Calculated properties

Formula  System  Method  Remark  Result
a-Ta2O5 (4.7 OH/nm²)  reaction HfI4 → HfI3* + I*, A = 1.27 nm² per cell  ωB97M-V//r²SCAN+rVV10  not checked against measurements; one patch of a glass that a learned potential made; the slab has a lower form  annealed-surface reaction energy, separated reactants to adsorbed products -2.38 eV
Cu(P(CH3)3)* → Cu* + P(CH3)3* over the Al-terminated θ-CuAl2 (001) surface  -  r²SCAN+rVV10//rev-vdW-DF2  this method puts whole depositions too far uphill; the surface itself rearranges  reaction energy with each species adsorbed separately 0.49 eV
decomposition of surface-bound CH3CH to surface-bound CH2CH and hydrogen adatom on Co(0001)  -  r²SCAN+rVV10//rev-vdW-DF2  not checked against measurements  reaction energy with each species adsorbed separately -0.24 eV
Ir(111) whose terrace holds 1.0 Cl atoms per nm²  etch step *IrCl2 + *Cl → IrCl3(g) (the Ir is an adatom, and takes Cl from the terrace), surface area of 1.02 nm² per cell  RPBE//r²SCAN+rVV10  not checked against measurements; other bonds change too; the initial surface has a lower form; the open-shell product is less sure  ΔE to the separated products 2.66 eV